Computed values

F6 Ir3 Mn1 O4 (Fm-3m)
functional: PBE+U
a-axis lattice constant: 10.79 Å

Fe13Sn3 (Pm-3m), at 5 GPa
functional: GGA-PBEsol
V/N: 12 A^3/atom

Ni6 Si2 Ti1 (P-6), external pressure of 9 GPa
functional: GGA-PBE
density of states within about 0.2 eV of the Fermi energy: 0.348 states/eV per atom

C6 Pb1 Sn5 (P3m1)
functional: GGA-PBEsol
V/N: 16 A^3/atom

Br2 Mo1 N2 Nb1 (P-6m2), at the lattice parameters of NbMoN2I2
functional: PBE+D3(BJ)
average nearest-neighbor distance: 2.244 Å
average distance from the Br site to its 3 nearest neighbors: 2.661 Å

Al2 Ga1 In1 N4 (I-4)
functional: PET-MAD-S 1.6 (machine-learned potential)
V/N: 12 A^3/atom

NASICON-type RbSn2P3O12
functional: r²SCAN
a-axis lattice constant: 8.334 Å
c: 24.11 Å
theoretical density: 4.175 g/cm³
average nearest-neighbor distance: 1.660 Å
experiment: a = 8.34, c = 24.007 Å (NASICON type, single crystal, 298 K, single-crystal X-ray diffraction), density 4.187 g/cm³ (NASICON type, single crystal, 298 K, X-ray density, single-crystal X-ray diffraction)

cubic double perovskite Ba2CaOsO6, +1% biaxial strain in (111), no Poisson relaxation
functional: PET-OMat-S (machine-learned potential)
remark: not the ground state
E(ε) − E(0): 2.250 meV atom⁻¹
half-trace of the in-plane stress tensor (compression negative): 2.341 GPa

Ge1 Si5 (P3m1)
functional: GGA-PBEsol
V/N: 20 A^3/atom

Mg1 O4 Zn3 (P3m1), +1.2% (0001) biaxial strain
functional: GGA-PBE
softest optical mode frequency at q = 0 (negative if unstable): 73.22 1/cm

ScInN2 (R-3m), +2% biaxial strain in the (0001) plane
functional: GW (G0W0 from PBE)
calculated lowest direct bandgap: 2.925 eV

Cd3 Mg1 O4 (P-43m)
functional: HSE06@PBE
calculated electronic band gap: 1.7 eV

ZrCr2N3 (I4/mmm)
functional: PW91
remark: not the ground state
density of states within about 0.2 eV of the Fermi energy: 0.363 states/eV per atom
spin polarization P close to the Fermi level: 24.14 %
largest atomic spin magnetic moment: 2.405 μB

monoclinic Ga2S3
functional: GGA-PBE
remark: doubtful
average nearest-neighbor distance: 2.291 Å

SiO2 (P3221), at 9 GPa
functional: CHGNet 0.3.0 (machine-learned potential)
enthalpy with the P3121 phase taken as zero: 0.000 meV atom⁻¹

In3 S1 Se1 Te1 (Cm), +2% (100) biaxial strain
functional: PBE+D3(BJ)
harmonic average of the effective mass of holes over crystal directions: 0.190 m_e
E(ε) − E(0): 3.336 meV atom⁻¹
half-trace of the in-plane stress tensor (compression negative): 0.829 GPa

In1 S1, freestanding sheet, biaxially strained in plane by -0.5%
functional: GGA-PBE
average electron effective mass: 0.40 m_e

Mo1 S2, freestanding sheet, biaxially strained in plane by +1.5%
functional: GGA-PBE
IP: 5.8 eV

Bi2Se3, sheet
functional: revPBE
calculated electronic band gap: 1.0 eV

Zn7S5Se2 (R3m)
functional: Stillinger-Weber (force field)
C44: 25.46 GPa

Ge1 N8 Si5 (Pm), -2.25% biaxial strain in (100), no Poisson relaxation
functional: DFT-LDA
calculated lowest direct bandgap: 4.538 eV

P1 Se3 Y4 (Pm-3m), at the lattice parameters of Y4PS3
functional: GGA-PBE
VRH shear modulus G: 54.80 GPa
polycrystalline Young's modulus (Hill): 142.7 GPa
C11: 293.8 GPa
C12: 33.44 GPa
C44: 27.95 GPa

gamma-Sn3N4
functional: GGA-PBEsol
ΔE (vs. P31c phase): -151.7 meV atom⁻¹

Al1 Au1 Cu1 Pt1 (Pmmm), external pressure of 9 GPa
functional: DFT-LDA
density of states within about 0.2 eV of the Fermi energy: 0.371 states/eV per atom